First-principles data

According to DFT (r2SCAN), a vanadium-for-silicon substitution in quartz (SiO2) [#154] (spin-polarized, total moment 0 μB at charge state +1 and 1 μB at charge state 0) (remark: such barriers missed their lab check, and real ones can be far lower) has a Marcus capture barrier (electron capture at charge +1) of 1.92 eV, a classical capture barrier from the configuration-coordinate curves (hole capture at charge 0) of 0.48 eV and a Marcus capture barrier (hole capture at charge 0) of 0.40 eV.
At the DFT (r2SCAN) level, a boron interstitial defect in monoclinic HfO2 [#14] (spin-polarized, total moment 1 μB at charge state 0 and 0 μB at charge state -1) (remark: one charge is never the lowest (negative U); one vibration describes it poorly; the host also self-traps holes; such barriers missed their lab check, and real ones can be far lower) shows a Marcus capture barrier (hole capture at charge -1) of 1.46 eV.